Computed values

HSE06 predicts that GaBP2 (P3m1) (ε_biax = +3% in the (0001) plane) has an atomic volume of 16.6 Å^3/atom. r2SCAN gives CoNb3 (Pm-3n) (at the lattice parameters of Nb3Rh) (remark: doubtful: the cells may be in different spin or electronic states, so their differences needn't come from the stated change) a density of states N(E) averaged over approximately E_F ± 0.2 eV of 0.696 states/eV per atom. LDA gives GaAl5P6 (Pmm2) (on the lattice of GaAl5As6) a calculated electronic band gap of 1.60 eV. r2SCAN gives CuAg2Mo (I4/mmm) a Debye temperature from elastic constants of 289.3 K. MS2 predicts that full-Heusler BiAuSr2 has a calculated electronic band gap of 0.40 eV. r2SCAN+SOC gives Ga2RhMg3 (Immm) an E_form of -0.36 eV/atom. r2SCAN predicts that IrRu5V2 (Amm2) has a density of states N(E) averaged over approximately E_F ± 0.2 eV of 1.301 states/eV per atom. GFN1-xTB (tight binding) gives Al4NAs3 (Amm2) (ε_biax = +3% in the (010) plane) (remark: doubtful: it relaxed to a cell whose proportions differ from the given one's by over 8%) a lowest q = 0 optical phonon frequency ν_opt (minus sign if imaginary) of 35.08 1/cm.